[HSE06 on r²SCAN geometries] InGaZnO4 (amorphous, low density, 5.53 g/cm³), Ga atom (neighbours O at 1.81, 1.84 and 1.89 Å; H at 1.63 Å; nearest metal Ga at 2.99 Å; 1.63 Å from the defect) at an O vacancy holding one H (charge +1; as H on metal; the missing O was bonded to 1 In, 1 Ga and 1 Zn; nearest metals Ga at 1.7 Å, Zn at 2.0 Å, In at 2.3 Å, Ga at 2.8 Å and Ga at 3.3 Å) (remark: such values missed their lab check; a learned potential made the glass; includes a lasting rearrangement of the glass): quadrupole coupling C_Q of ⁷¹Ga = 16.5 MHz, field-gradient asymmetry η = 0.50